Computed values

r2SCAN+rVV10 predicts that a T-phase (P4mm) BaTiO3 (001) layer between two grounded V (001) contacts (thickness 17 cation planes, terminated by TiO2, body-centered cubic vanadium strained to match the ferroelectric, abrupt junctions, single-domain state) (remark: not checked against measurements; the electrode is strained by up to 5.9%) has an out-of-plane strain in the film's middle (relative to the bulk at the same in-plane lattice) of -0.2 %.
PBEsol on rescaled r2SCAN geometries predicts that a fluorine interstitial defect in orthorhombic Ni2Si in Pnma (HF/H2 atmosphere at 1 bar per gas, in the absence of compound formation) (remark: not checked against measurements) has a log10 of the solubility in F atoms per host atom (100 °C) of -59.4, a log10 of the solubility in F atoms per host atom (400 °C) of -35.0 and a log10 of the solubility in F atoms per host atom (800 °C) of -23.7.
HSE06 ΔSCF on r2SCAN+rVV10 geometries predicts that a Cl atom (bonded to Ge; one of 4 alike) of gaseous germanium tetrachloride (GeCl4) (isolated molecule) has a core-level Cl 2p3/2 binding energy (from the vacuum level, calibrated to one measured line) of 206.53 eV and a core-level Cl 2p3/2 binding-energy shift (relative to Cl bonded to H in gaseous HCl) of -0.86 eV.
ωB97M-V//ωB97X-D3(BJ) predicts that the electron-attachment-induced cleavage of vapor-phase ClCO into neutral CO and the atomic chlorine anion (remark: not checked against measurements) has a thermochemical threshold energy at 0 K of -3.29 eV.
HSE06-D3(BJ)//r2SCAN+rVV10 predicts that the ligand transfer F* + Al(CH3)3 → CH3* + AlF(CH3)2, which hands CH3 to a top Li atom (originally bonded to 5 F) on LiF(100) slab (surface area of 1.18 nm² per cell) (remark: r2SCAN+rVV10 missed its lab check on barriers; a lower path may exist; no saddle was found; the ligand ends on another atom) has an activation barrier (from the adsorbed state) of 2.83 eV.
HSE06//r2SCAN+rVV10 gives the reaction HCl(g) → HCl(surface, split or whole) on α-Al2O3(0001) (initially bare) at a coverage of 2.9 HCl/nm² (surface area of 1.37 nm² per cell) (remark: not checked against measurements) a mean reaction energy (from zero up to this coverage) of -1.96 eV and a mean reaction energy (from 0.7 per nm² up to this coverage) of -1.93 eV.
PBEsol at r2SCAN's lattice predicts that a carbon interstitial defect in monoclinic HfO2 in P2_1/c (charge +4, C1 symmetry, local vibrational mode: the highest of 4) (remark: its lab check passed, but had no case like this; the structure may be metastable in r2SCAN) has a harmonic wavenumber of 1080 cm-1.
PBE0-D3(BJ)//ωB97X-D3(BJ) gives the gas-phase dissociative ionization e⁻ + WCp(CO)(NO) → W(CO)(NO) + Cp⁺ + 2 e⁻ (remark: not checked against measurements; the double hybrid and the other functionals disagree; a ground state's spin is unsure) a thermochemical threshold energy at 0 K of 13.24 eV.